Computed values

| Compound | Symmetry | Case | Method | Result |
|---|---|---|---|---|
| TaMoN2 | P-3m1 | (10-10) surface, 10.0 Å film | DFT-PBE | E_vac − EF 4.2 eV |
| ScTaO4 (scandium tantalum oxide) | C2/m | (001) surface plane, 13.0 Å thick film | DFT-PBE | conduction band minimum below the vacuum level 3.1 eV |
| Cd4ZnTe5 | P1 | - | PET-OMAD-S (machine-learned potential) | average volume per atom 33 Å3/atom |
| WMoS3Se | Cm | free-standing 2D crystal, 2 layers thick | PBE0@PBE | calculated lowest direct bandgap 2.585 eV |